First-principles data

crystal & system & theory & restoring force on Al at 81.51 fs [eV/Å] & restoring force on Al at 98.33 fs [eV/Å] & restoring force on Al at 119.93 fs [eV/Å] & restoring force on Al at 143.37 fs [eV/Å] \\
\hline
clean Al(111) & recoil ejection of Al from the surface, kick 50° from the outward normal at a random open azimuth to the Al atom, which has 9 Al-Al bonds to the surface and is outermost, 0.83 nm² cell at 0 K, one trajectory after a recoil of 6.658 eV & r2SCAN molecular dynamics & 1.04 & 0.85 & 0.43 & 0.24 \\